crystal  space group  system  theory  remark  result
3C-SiC  -  gallium-for-carbon substitution (GaC), charge +2, 3 unpaired electrons, no free-carrier scattering  PBEsol (partly with r2SCAN force constants) + T-matrix and Boltzmann transport  the same calculation in r2SCAN missed its lab check on dopants that give free carriers; the defect's scattering is probably a little low; leaves out scattering by the defect's spin or reorientation; may not be converged in the phonon mesh; from a small supercell, whose images affect the defect strongly  lattice thermal conductivity (LTC) with 1 × 10^17 defects/cm^3 at T = 300 K 479 W/(m·K); 300 K lattice thermal conductivity at a defect density of 1E18 cm-3 454 W/(m·K); κ_lat(300 K) at a defect concentration of 1×10¹⁹ cm⁻³ 363 W/(m·K); 300 K lattice thermal conductivity at a defect density of 1E20 cm-3 189 W/(m·K)
alpha-Al2O3  R-3c  W on Al's site, neutral, 3 unpaired electrons, 1e20 defects/cm³, averaged over directions  r2SCAN + T-matrix and Boltzmann transport  this method missed its lab check; leaves out scattering by the defect's spin or reorientation; may not be converged in the phonon mesh  phonon thermal conductivity k_ph at 300 K for a Casimir length of 20 nm 10.7 W/(m·K); phonon thermal conductivity k_ph at 300 K for a Casimir length of 100 nm 15.7 W/(m·K); phonon thermal conductivity k_ph at 300 K for a Casimir length of 1000 nm 21.4 W/(m·K)
zinc-blende BP  F-43m  carbon interstitial defect (C_i), charge +1, 1 unpaired electron, no free-carrier scattering, 1e20 defects/cm³  HSE06 (partly with r2SCAN force constants) + T-matrix and Boltzmann transport  the same calculation in r2SCAN missed its lab check on dopants that give free carriers; leaves out scattering by the defect's spin or reorientation; from a small supercell, whose images affect the defect strongly  phonon thermal conductivity k_ph at 300 K for a Casimir length of 20 nm 27.5 W/(m·K); phonon thermal conductivity k_ph at 300 K for a Casimir length of 100 nm 61.1 W/(m·K); phonon thermal conductivity k_ph at 300 K for a Casimir length of 1000 nm 107 W/(m·K)
cubic diamond (C)  -  rhodium on a lattice site (RhC), charge +1, no free-carrier scattering, 1e20 defects/cm³  r2SCAN + T-matrix and Boltzmann transport  this method missed its lab check on dopants that give free carriers  phonon thermal conductivity k_ph at 300 K for a Casimir length of 20 nm 64.0 W/(m·K); phonon thermal conductivity k_ph at 300 K for a Casimir length of 100 nm 179 W/(m·K); phonon thermal conductivity k_ph at 300 K for a Casimir length of 1000 nm 349 W/(m·K)
2H-AlN  -  iron-for-aluminum substitution (FeAl), charge +1, 4 unpaired electrons, no free-carrier scattering, 1e20 defects/cm³, averaged over directions  HSE06 (partly with r2SCAN force constants) + T-matrix and Boltzmann transport  the same calculation in r2SCAN missed its lab check on dopants that give free carriers; the defect's scattering is probably a little low; leaves out scattering by the defect's spin or reorientation  phonon thermal conductivity k_ph at 300 K for a Casimir length of 20 nm 27.9 W/(m·K); phonon thermal conductivity k_ph at 300 K for a Casimir length of 100 nm 56.6 W/(m·K); phonon thermal conductivity k_ph at 300 K for a Casimir length of 1000 nm 97.3 W/(m·K)
α-GaN  -  chlorine-for-nitrogen substitution (ClN), charge +2, no free-carrier scattering, 1e20 defects/cm³, averaged over directions  PBEsol (partly with r2SCAN force constants) + T-matrix and Boltzmann transport  the same calculation in r2SCAN missed its lab check on dopants that give free carriers; the defect's scattering is probably a little low  phonon thermal conductivity k_ph at 300 K for a Casimir length of 20 nm 14.9 W/(m·K); phonon thermal conductivity k_ph at 300 K for a Casimir length of 100 nm 31.4 W/(m·K); phonon thermal conductivity k_ph at 300 K for a Casimir length of 1000 nm 60.7 W/(m·K)
wurtzite ZnO  P63mc  Nb on Zn's site, charge +3, no free-carrier scattering, averaged over directions  HSE06 (partly with r2SCAN force constants) + T-matrix and Boltzmann transport  the same calculation in r2SCAN missed its lab check on dopants that give free carriers; the defect's scattering is probably a little low; the change in the bonds probably reaches beyond the atoms calculated  lattice thermal conductivity (LTC) with 1 × 10^17 defects/cm^3 at T = 300 K 54.0 W/(m·K); 300 K lattice thermal conductivity at a defect density of 1E18 cm-3 53.1 W/(m·K); κ_lat(300 K) at a defect concentration of 1×10¹⁹ cm⁻³ 46.5 W/(m·K); 300 K lattice thermal conductivity at a defect density of 1E20 cm-3 27.7 W/(m·K); κ_ph (T = 300 K, n_def = 1 × 10²¹ cm⁻³) 10.9 W/(m·K)
ZnInGaO4  R3m  erbium-for-zinc substitution (ErZn), ordered model, charge +1, no free-carrier scattering, averaged over directions  r2SCAN + T-matrix and Boltzmann transport  this method missed its lab check on dopants that give free carriers; the defect's scattering is probably a little low; the real, disordered material conducts heat much less well  lattice thermal conductivity (LTC) with 1 × 10^17 defects/cm^3 at T = 300 K 24.7 W/(m·K); 300 K lattice thermal conductivity at a defect density of 1E18 cm-3 24.6 W/(m·K); κ_lat(300 K) at a defect concentration of 1×10¹⁹ cm⁻³ 23.3 W/(m·K); 300 K lattice thermal conductivity at a defect density of 1E20 cm-3 18.2 W/(m·K); κ_ph (T = 300 K, n_def = 1 × 10²¹ cm⁻³) 10.1 W/(m·K)
BN  F-43m  interstitial F, charge -1, no free-carrier scattering, 1e20 defects/cm³  PBEsol (partly with r2SCAN force constants) + T-matrix and Boltzmann transport  the same calculation in r2SCAN missed its lab check on dopants that give free carriers; the defect's scattering is probably a little low  phonon thermal conductivity at 300 K including only the defect's force-constant perturbation and not its mass 366 W/(m·K)
β-Ga2O3  C2/m  Cu on Ga's site, octahedral Ga site, neutral, 2 unpaired electrons, 1e20 defects/cm³, averaged over directions  PBEsol (partly with r2SCAN force constants) + T-matrix and Boltzmann transport  the same calculation in r2SCAN missed its lab check; leaves out scattering by the defect's spin or reorientation  phonon thermal conductivity k_ph at 300 K for a Casimir length of 20 nm 5.65 W/(m·K); phonon thermal conductivity k_ph at 300 K for a Casimir length of 100 nm 9.19 W/(m·K); phonon thermal conductivity k_ph at 300 K for a Casimir length of 1000 nm 13.8 W/(m·K)
zinc-blende InP  F-43m  O on P's site, neutral, 1 unpaired electron, 1e20 defects/cm³  PBEsol (partly with r2SCAN force constants) + T-matrix and Boltzmann transport  the same calculation in r2SCAN missed its lab check; leaves out scattering by the defect's spin or reorientation  phonon thermal conductivity at 300 K with the defect's mass mismatch but unchanged force constants 49.2 W/(m·K); LTC at 300 K with the defect modelled solely by changes in interatomic force constants 35.2 W/(m·K)
rutile SnO2  P42/mnm  Y on Sn's site, charge -1, no free-carrier scattering, 1e20 defects/cm³  r2SCAN + T-matrix and Boltzmann transport  this method missed its lab check on dopants that give free carriers; the defect's scattering is probably a little low  κ_L (⊥ c, 300 K) 34.6 W/(m·K); lattice thermal conductivity along the c axis at 300 K 51.1 W/(m·K)